Computed values

InGaAlAs3(11-20) surface in P3m1, slab thickness = 6.2 Å | SevenNet-l3i5 (machine-learned potential) | surface energy γ 0.53 J m⁻²
L10 NiAu(110) surface, slab thickness = 10.4 Å | PET-OMat-S (machine-learned potential) | surface energy γ 1.38 J m⁻²
Nd2CuO4(100) surface in I4/mmm, slab thickness = 5.8 Å | PBEsol | surface energy γ 1.20 J m⁻²
ordered GaP0.5As0.5(100) surface in Pmn21, slab thickness = 7.9 Å | PBEsol | surface energy γ 0.76 J m⁻²
W in Im-3m, (111) surface, 22.8 Å film | rVV10 (remark: doubtful: it includes the strain energy of another functional's geometry) | surface energy γ 3.79 J m⁻² [expt.: W (Im-3m): mean surface energy 2.8 J/m² (solid-vapor surface)]
chalcopyrite ZnGeAs2(110) surface in I-42d, slab thickness = 4.0 Å | LDA | surface energy γ 0.68 J m⁻²
HfTiGe2 in Amm2, (010) surface, 7.6 Å film | PET-MAD-S 1.6 (machine-learned potential) | surface energy γ 1.54 J m⁻²
Hf2Ti2NbN5(010) surface in Imm2, slab thickness = 8.8 Å | PBEsol | surface energy γ 1.56 J m⁻²
Ta2O5(010) surface in Cmmm, slab thickness = 6.5 Å | WC (remark: doubtful: it includes the strain energy of another functional's geometry) | surface energy γ 0.76 J m⁻²
LiSn2As2(11-20) surface in R-3m, slab thickness = 4.0 Å | CHGNet 0.3.0 (machine-learned potential) | surface energy γ 0.30 J m⁻²
ordered W0.5Mo0.5(010) surface in Cmmm, slab thickness = 13.5 Å | optB88-vdW (remark: doubtful: it includes the strain energy of another functional's geometry) | surface energy γ 3.22 J m⁻²
Al2NP(11-20) surface in R3m, slab thickness = 3.4 Å | PBE | surface energy γ 0.39 J m⁻²